Calculated properties

When the ligand transfer F* + Zn(CH3)2 → CH3* + ZnF(CH3), which hands CH3 to a top Hf atom (originally bonded to 5 F and 3 O) on F-terminated m-HfO₂(1̄11) (18.3 F nm⁻²) (surface area of 1.31 nm² per cell) is calculated with rev-vdW-DF2//r²SCAN+rVV10 (remark: not checked against measurements; the starting site has a lower form; the surface is metastable, as it has a lower form), the energy of the deepest minimum found relative to the separated reactants is -0.70 eV and the reaction energy from the most strongly bound state found to the separated products is 1.90 eV.
When the complex formed by an interstitial F atom and substitutional Cl on the O site in m-ZrO₂ (charge -1, spin 1/2, on the O site with 3 Zr at a mean 2.09 Å, about C1 symmetry, nucleus: Zr with 6 O at 2.12 to 2.30 Å and 1 Cl at 2.48 Å, with the most spin) is calculated with PBEsol on HSE06 geometries, the net unpaired spin inside the atomic Voronoi polyhedron is 0.319 electrons.
When an O atom (bonded to 1 In and 3 Zn; 3.47 Å from the defect) at an O vacancy with one H 4.2 Å away (charge -1; as H on metal; the missing O was bonded to 1 In and 3 Zn; the metals nearest to the vacant site are Ga at 1.5 Å, In at 1.8 Å, Zn at 2.5 Å, Zn at 2.6 Å and Zn at 3.3 Å) in amorphous In-Ga-Zn oxide (In:Ga:Zn = 1:1:4) is calculated with r²SCAN (remark: such values missed their lab check; a learned potential made the glass; metals trap two of the electrons, and in HSE06 such forms are almost never as stable as charge +1), the nuclear quadrupole coupling constant C_Q of ¹⁷O is -1.80 MHz and the ηQ is 0.41.
We ran HSE06-D3//r²SCAN+rVV10 on CoCp2 adsorbed on Si(100)-(2×1), with one F on each dimer atom (coverage 0.85 per nm², intact) (remark: not checked against measurements; the program warned about an electronic state; the gap nearly closes, so it's sensitive to the cell and method) and found that its energy of adsorption, negative when adsorption is favorable is -0.75 eV.
When Ge-site Pt impurity at the 30-degree Shockley partial dislocation in Ge (Fd3̄m) (Burgers vector 1/6⟨112⟩, line along ⟨110⟩, glide plane (111), core structure: glide set, with its core atoms paired along the line, one defect per 16.1 Å of line) is calculated with HSE06 on r²SCAN geometries (remark: not checked against measurements; an electronic state is unsure), the thermodynamically stable defect charge state at the core, midgap Fermi level is -1 e, the most stable charge state in the bulk with the Fermi level at mid-gap is 0.00 e, the charge transition level ε(0/-1) at the dislocation core, relative to the bulk VBM is 0.30 eV, the charge transition level ε(-1/-2) at the dislocation core, relative to the bulk VBM is 0.44 eV, the Fermi level above the bulk VBM at which the defect in the bulk changes between charge states +1 and 0 is 0.08 eV and the Fermi level above the bulk VBM at which the defect in the bulk changes between charge states 0 and -1 is 0.47 eV.
We ran r²SCAN molecular dynamics on the recoil ejection of TiO from the surface of initially bare TiN(100), then modified (N replaced by 2 O: 1.4 per nm²) (kick along the outward normal to the group TiO as a whole with ligands that it shared with its neighbours, which has 4 Ti-N and 4 O-Ti bonds to the surface and whose Ti lies 2.24 Å below the highest atom, 0.71 nm² cell at 0 K, one trajectory after a recoil of 12.45 eV) and found that its out-of-plane translational kinetic energy of the TiO group at time 110.07 fs is 0.82 eV, its out-of-plane translational kinetic energy of the TiO group at time 145.52 fs is 0.53 eV and its out-of-plane translational kinetic energy of the TiO group at time 192.21 fs is 0.29 eV.
We ran LAK on r²SCAN geometries on MgZnO2 (Pmc21) with Si on 12.5% of the Mg sites (2.6×10²¹ cm⁻³) (ordered alloy, periodic array of neutral dopants, at the undoped r2SCAN lattice, no spin-orbit coupling) (remark: not checked against measurements) and found that its Fermi level referenced to the CBM in the charged, jellium-compensated undoped cell with as many conduction electrons is 2.200 eV.
We ran RPBE on r²SCAN+rVV10 geometries on the short-circuited W(110)/Pca2_1-Hf₀.₅Zr₀.₅O₂(001)/W(110) heterostructure (8 cation planes thick, ordered alloy, bcc W strained to fit the film, abrupt single-domain model, polarization counted from cubic fluorite, with Ti in place of all the outermost cations at its top interface) (remark: not checked against measurements; such voltages were far off in lab checks, mostly with the wrong sign) and found that its V_built-in (top-electrode minus bottom-electrode electron barrier, zero electric displacement) is 0.15 V.